Computed values

crystal, case, functional, remark, result
SiTe₂(10-10) (P-3m1) on a LaVO₄(001) (P2₁/c) substrate, -, r2SCAN+rVV10 with HSE06 band edges, this method failed a lab check: a barrier's change between two metals on one substrate, n-type Schottky barrier height 2.83 eV; p-type Schottky barrier height 2.29 eV
interface between In and InGaP₂(110), -, r²SCAN, -, interfacial energy 0.38 J/m^2
interface between RhPb and Si(100), -, r²SCAN, -, interfacial energy -0.33 J/m^2
Ce(111) coating on B-terminated HfB₂(0001), -, r2SCAN+rVV10, -, interfacial cleavage energy 6.10 J/m^2; adhesion work (no more than twice the surface energy of the metal) 2.87 J/m^2; wetting angle θ 0 °; equilibrium interface separation deq 2.03 angstrom
interface between MoB and InAlAs₂(001), -, r2SCAN with HSE06 band edges, this method failed its lab check, n-type Schottky barrier height 0.62 eV; p-type Schottky barrier height 0.74 eV
CoSi(110) (P2₁3) on top of InGaSb₂(100) (P-4m2) [zincblende (110)], -, r2SCAN+rVV10, this method failed a lab check: work of separation, work of separation (WoS) 1.51 J/m^2
Nb(110) (Im-3m) on top of LaLuO₃(100) (Pnma), -, r2SCAN+rVV10, -, closest atomic contact across the interface 2.17 angstrom; interface dipole barrier 2.60 eV
Cu₃Au(110) (Pm-3m) on top of RbHoSe₂(10-14) (R-3m), -, r2SCAN+rVV10, this method failed a lab check: work of separation, work of separation (WoS) 0.92 J/m^2
P63/mmc Li3P(0001) on R-3m Cs2O(0001), -, r2SCAN+rVV10, -, work of separation (WoS) 0.20 J/m^2; closest atomic contact across the interface 3.49 angstrom; interface dipole barrier 0.43 eV
Nb₀.₉Si₀.₁O₂.₄₅/4H-SiC, -, dielectric-dependent PBE0, a learned potential made the glass, calculated Eg of the dielectric 5.220 eV
Bi₂O₂Se(101) (I4/mmm) on top of LuNbO₄(010) (C2/c), -, r2SCAN+rVV10, -, work of separation (WoS) 0.30 J/m^2; closest atomic contact across the interface 2.87 angstrom; interface dipole barrier -0.12 eV
LuS(100) (Fm-3m) on top of AlInAs₂(001) (P-4m2) [zincblende (100)], -, r2SCAN+rVV10, -, closest atomic contact across the interface 2.84 angstrom; interface dipole barrier -1.42 eV
Zr₀.₈Sr₀.₂O₁.₈/1L-MoS₂, -, r²SCAN, a learned potential made the glass; this method failed its lab check, insulator density 4.972 g/cm3; ε_inf (insulator) 4.020
MnF₂(100) (P4₂/mnm) on top of AgTaF₆(001) (P4₂/mcm), -, r2SCAN+rVV10, -, work of separation (WoS) 0.44 J/m^2; closest atomic contact across the interface 2.29 angstrom; interface dipole barrier 0.70 eV
La₂O₃(0001) (P-3m1) on top of 1L-WSe₂, -, r2SCAN+rVV10, this method missed its lab check, zero-frequency relative permittivity of the film's bulk crystal in the out-of-plane direction 24.9; high-frequency relative permittivity ε∞ of the film's bulk crystal along the interface normal 4.42
MoSi₂(001) (I4/mmm) on top of HfO₂(001) (P4₂/nmc), -, r2SCAN+rVV10, this method failed a lab check: work of separation, work of separation (WoS) 1.71 J/m^2
tin impurity on the Si site at the C49 TiSi₂(131)/Si(111) interface, impurity sheet density 1.3×10¹⁴ cm⁻², r²SCAN, a nearly equal site gives another shift; an idealized interface; this method failed its lab check, segregation energy from bulk Si -0.38 eV; segregation energy from bulk C49-TiSi₂ -1.08 eV; E_bulk(impurity in C49-TiSi₂) − E_bulk(impurity in Si) 0.70 eV; change in the conduction-band Schottky barrier with dopant segregation (doped − undoped) -0.16 eV
R-3c LaCuO3(01-12) on R-3 CaSnO3(10-14), -, r2SCAN+rVV10 with HSE06 band edges, this method failed a lab check: a barrier's change between two metals on one substrate, n-type Schottky barrier height 2.35 eV; p-type Schottky barrier height 2.45 eV
In(101) coating on polar orthorhombic hafnia-type HfO₂(210), -, r2SCAN+rVV10 with HSE06 band edges, -, n-type Schottky barrier height 2.12 eV
Al0.9375Ga0.0625N/Al0.4375Ga0.5625N on AlN(0001), -, HSE06 + SOC, -, barrier height for electrons going from the first layer to the second layer -0.756 eV; calculated band gap of the first layer 5.474 eV; calculated band gap of the second layer 4.265 eV
SbI3 on ZrS2, -, r2SCAN+rVV10 with HSE06 band edges, -, barrier height for electrons going from the bottom layer to the top layer 0.948 eV
AlSb(110) (F-43m) on top of CdSnAs₂(110) (I-42d), -, r2SCAN+rVV10, -, interfacial separation energy per unit area 1.49 J/m^2; minimum atom–atom separation across the interface 2.42 angstrom; interface dipole potential step -0.01 eV
ZrO₂(100) (Pca2₁) on top of Ni(100) (Fm-3m), -, r2SCAN+rVV10, this method missed its lab check, zero-frequency relative permittivity of the film's bulk crystal in the out-of-plane direction 21.5; high-frequency relative permittivity ε∞ of the film's bulk crystal along the interface normal 4.96
LaOCl(001) (P4/nmm)/ZnAl₂Te₄(100) (I-4) heterojunction, -, r2SCAN+rVV10 with HSE06 band edges, -, barrier height for holes going from the film to the substrate -1.39 eV; barrier height for electrons going from the substrate to the film 2.02 eV